monoclinic copper gallium tungsten oxide CuGaW2O8 [P2], (010) in-plane biaxial strain of +1% by GGA-PBE -> CBM effective mass 1.48 m0